Simulation summary

DFT (r2SCAN) gives Ti<sub>3</sub>Nb intermetallic (space group #194) an unscreened Drude plasma frequency ħω_p of 4.14 eV, a lowest bare plasma energy over all polarisations of 4.03 eV, a lowest plasmon frequency of 9.91 eV, a plasmonic quality factor −ε<sub>1</sub>/ε<sub>2</sub> at 633 nm of 0.02, a solar absorptance of an opaque sample of 37 % and a luminous transmittance of a 10 nm thick film of 16 %.

r2SCAN+U predicts that the cesium lead plutonium bromide Cs<sub>4</sub>Pb<sub>3</sub>PuBr<sub>12</sub> (space group #12) has a Cs 5p orbital occupancy per atom of 6.0, an E<sub>F</sub>-referenced center of mass of the occupied Cs 5p partial DOS of -10.55 eV, a Pb 6s orbital occupancy per atom of 1.9, an E<sub>F</sub>-referenced center of mass of the occupied Pb 6s partial DOS of -9.64 eV, a Pb 6p orbital occupancy per atom of 1.2 and an E<sub>F</sub>-referenced center of mass of the occupied Pb 6p partial DOS of -5.88 eV.

r2SCAN+rVV10 predicts that Ag<sub>2</sub>ICl<sub>4</sub> (space group #12) has a D(E<sub>F</sub>) with spin-orbit interaction of 0.61 per eV per atom.

r2SCAN+rVV10 gives AgGeF<sub>6</sub> (space group #12) a Ge–F nearest-neighbor distance of 1.78 Å and an Ag–F nearest-neighbor distance of 2.08 Å.

DFT (r2SCAN) predicts that Ca<sub>2</sub>Ag<sub>4</sub>Al<sub>5</sub> intermetallic (space group #71) has an average Bader charge of Ca of 1.39 e, an average Bader charge of Ag of -1.26 e and an average Bader charge of Al of 0.45 e.

DFT (r2SCAN) predicts that the strontium gallium silicide Sr<sub>2</sub>GaSi<sub>2</sub> (space group #12) has a Drude plasma frequency of 2.28 eV, a v<sub>F</sub>,rms of 3.79 ×10⁵ m/s, a product of electrical resistivity ρ and carrier mean free path λ of 38.7 ×10⁻¹⁶ Ω m², a minimum unscreened plasma frequency of 1.55 eV, an ω<sub>p</sub>,max of 2.88 eV and a ρλ product along the best axis of 25.2 ×10⁻¹⁶ Ω m².

DFT (r2SCAN) gives the lithium iridium silver hydride Li<sub>2</sub>IrAgH<sub>6</sub> (space group #164) a computed minimum vertical gap between the valence and conduction bands of 2.94 eV and a computed band gap including spin-orbit coupling of 2.14 eV.

r2SCAN shifted to the HSE06 gap gives Li<sub>10</sub>N<sub>3</sub>Cl (space group #187) a computed E<sub>onset</sub> − E<sub>g</sub> of 0.48 eV, an absorption threshold for vertical transitions at α = 10 μm⁻¹ of 3.36 eV, a 589 nm absorption coefficient due to k-conserving transitions of 0.00 per μm and a photovoltaic efficiency limit of a 0.5 μm film from direct optical transitions of 4.0 %.

r2SCAN+U+rVV10 shifted to the HSE06 gap gives Fe<sub>2</sub>(C<sub>2</sub>O<sub>4</sub>)(HPO<sub>4</sub>)<sub>2</sub>·2H<sub>2</sub>O (space group #2) an index of refraction at 52° to the b-axis for a wavelength of 589 nm of 1.63, a refractive index at 589 nm in a direction 38° from the a axis of 1.71 and a refractive index at 589 nm at 48° to the c axis of 1.81.

DFT (r2SCAN) gives CaSiP<sub>2</sub> (space group #15) an E<sub>f</sub> of -0.8 eV atom⁻¹.

DFT (r2SCAN) gives Dy2Co3Si5 (space group C2/c) a 44 component of the elastic stiffness tensor in Voigt notation of 102 GPa, a 55 component of the elastic stiffness tensor in Voigt notation of 88.6 GPa, a 66 component of the elastic stiffness tensor in Voigt notation of 115 GPa, a 15 component of the elastic stiffness tensor in Voigt notation of 7.4 GPa, a 25 component of the elastic stiffness tensor in Voigt notation of 1.5 GPa and a 35 component of the elastic stiffness tensor in Voigt notation of 4.1 GPa.

r2SCAN+U gives Cs<sub>2</sub>WBrF<sub>6</sub> (space group #12) a zz component of the Cs electric-field-gradient tensor in its principal axis system of -2.18 ×10²¹ V/m², a (V<sub>xx</sub> − V<sub>yy</sub>)/V<sub>zz</sub> at the Cs site of 0.63, an absolute value of eQV_zz/h at the cesium nucleus of 0.181 MHz, a highest Cs NQR frequency of 0.037 MHz, a zz component of the W electric-field-gradient tensor in its principal axis system of 27.7 ×10²¹ V/m² and a (V<sub>xx</sub> − V<sub>yy</sub>)/V<sub>zz</sub> at the W site of 0.46.

DFT (r2SCAN) predicts that MnPt<sub>6</sub>In intermetallic (space group #225) has an E<sub>f</sub> of -0.5 eV atom⁻¹.

DFT (r2SCAN) predicts that BaLa<sub>2</sub>Ni<sub>9</sub> intermetallic (space group #166) has an absolute value of eQV_zz/h at the lanthanum nucleus of 7.22 MHz and a highest La NQR frequency of 1.55 MHz.

DFT (r2SCAN) gives YSc2AgC (space group P4/mmm) a rigidity modulus of 58.7 GPa, a modulus of elasticity of 145 GPa, a Poisson's ratio of 0.24, a density ρ of 4.96 g/cc, a bulk modulus of 92.2 GPa and a universal elastic anisotropy (A<sub>U</sub>) of 0.21.

r2SCAN+rVV10 shifted to the HSE06 gap predicts that C15H17N3O (space group P-1) has a static index of refraction (electronic only) of 1.81, an electronic contribution to the dielectric constant of 3.28, a refractive index at 589 nm of 1.88, a Δn(λ → ∞) of 0.340, an optical anisotropy Δn (589 nm) of 0.406 and an Abbe number of 16.